Computed values

We ran LAK on r²SCAN geometries on an In atom (neighbours O at 2.09, 2.12, 2.16, 2.16 and 2.21 Å; nearest metal Ga at 3.00 Å; 4.37 Å from the defect) at interstitial H (charge 0; as H on metal; nearest metals Zn at 1.7 Å, Zn at 1.8 Å, In at 3.0 Å, Zn at 3.1 Å and Ga at 3.5 Å) in low-density amorphous InGaZnO$_4$ (5.24 g/cm³) (remark: a learned potential made the glass; the structure isn't a minimum in HSE06; the isotropic part lacks core polarization; this form is never the stable one in HSE06) and found that its isotropic hyperfine interaction with the indium-115 nucleus is -51.9 MHz, its A$_{min}$(¹¹⁵In) (hyperfine principal value of smallest magnitude) is -46.7 MHz, its intermediate-magnitude principal value of the ¹¹⁵In hyperfine tensor is -54.3 MHz and its largest-magnitude eigenvalue of the In-115 hyperfine matrix is -54.8 MHz.